Calculated properties

Nb2SeO6 (space group C2/c) was studied in r²SCAN+rVV10, where its total magnetic moment per atom equals 0.00 μ_B/atom.
Within r2SCAN, AlSi3 (space group P6_3/mmc) is found to have a total magnetic moment per atom of 0.00 μ_B/atom.
MgGa2TiO6 (space group P-1) was studied in r2SCAN, where its total magnetic moment per atom equals 0.00 μ_B/atom.
CuAuGeSe3 (space group P-1) was studied in r²SCAN+rVV10, where its total magnetic moment per atom equals 0.00 μ_B/atom.
FeCuAsI (space group R-3m) was studied in r²SCAN+rVV10, where its total magnetic moment per atom equals 0.00 μ_B/atom.
Within r²SCAN+U, NiGeRuO5 (space group P-1) is found to have a total magnetic moment per atom of 0.25 μ_B/atom.
TiTc (space group Pm-3m) was studied in r2SCAN, where its total magnetic moment per atom equals 0.00 μ_B/atom.
Within r²SCAN+rVV10, AgAuF2 (space group C2/m) is found to have a total magnetic moment per atom of 0.00 μ_B/atom.
ZnGa(CN2)N (space group Pmn21) was studied in r²SCAN+rVV10, where its total magnetic moment per atom equals 0.00 μ_B/atom.
SrRu2Si (space group Pnma) was studied in r2SCAN, where its total magnetic moment per atom equals 0.00 μ_B/atom.
Within r2SCAN, In4C (space group P-43m) is found to have a total magnetic moment per atom of 0.00 μ_B/atom.
Within r2SCAN, CuHfVO5 (space group P1) is found to have a total magnetic moment per atom of 0.00 μ_B/atom.
Within r²SCAN+rVV10, Cu2RuTe3 (space group R-3m) is found to have a total magnetic moment per atom of 0.00 μ_B/atom.
Within r2SCAN, TaFeSi (space group Ama2) is found to have a total magnetic moment per atom of 0.00 μ_B/atom.
Sr2LaSi (space group P21/c) was studied in r2SCAN, where its total magnetic moment per atom equals 0.08 μ_B/atom.
Within r²SCAN+rVV10, BiRuO4 (space group Pna2_1) is found to have a total magnetic moment per atom of 0.00 μ_B/atom.
AuGaTiS4 (space group Imma) was studied in r²SCAN+rVV10, where its total magnetic moment per atom equals 0.00 μ_B/atom.
MgInO2 (space group P3) was studied in r2SCAN, where its total magnetic moment per atom equals 0.00 μ_B/atom.
Within r2SCAN, fluorite-type PbF2 is found to have a total magnetic moment per atom of 0.00 μ_B/atom.
CsBi5Co6O17 (space group C2) was studied in r²SCAN+rVV10, where its total magnetic moment per atom equals 0.00 μ_B/atom.
Cs4NaPbNS3 (space group Cmcm) was studied in r2SCAN (remark: the magnetic order is undecided), where its total magnetic moment per atom equals 0.00 μ_B/atom.
Within r²SCAN+rVV10, Ga3CrTe6 (space group C2/m) (remark: the magnetic order is undecided) is found to have a total magnetic moment per atom of 0.30 μ_B/atom.
Within r2SCAN, Mg2MoO5 (space group I4/mmm) is found to have a total magnetic moment per atom of 0.00 μ_B/atom.
Within r²SCAN+U+rVV10, zinc-blende CoO is found to have a total magnetic moment per atom of 0.00 μ_B/atom.